Formula	Case	Functional	Remark	Defect-induced initial-state N 1s CLS of a single atom at 2.7 Å from the centre of the defect [eV]	Defect-induced initial-state Hf 4f CLS of a single atom at 2.8 Å from the centre of the defect [eV]	Defect-induced initial-state N 1s CLS of a single atom at 2.9 Å from the centre of the defect [eV]	Defect-induced initial-state Ti 2p CLS of a single atom at 2.9 Å from the centre of the defect [eV]	Defect-induced initial-state Hf 4f CLS of a single atom at 3.1 Å from the centre of the defect [eV]	Defect-induced initial-state O 1s CLS of a single atom at 3.2 Å from the centre of the defect [eV]
TiN(001)/m-HfO2(010)/TiN(001) (+3.7 O/nm²)	interstitial H (2.2 Å into the monoclinic HfO2(010) from the electrode's outer plane; nearest its centre are H at 0.0 Å, O at 1.0 Å and O at 2.0 Å) in a stack	PBEsol on r²SCAN geometries	atoms' shifts narrowly missed their lab check; one small model of the interface	0.07	-0.06	0.07	-0.06	-0.06	-0.03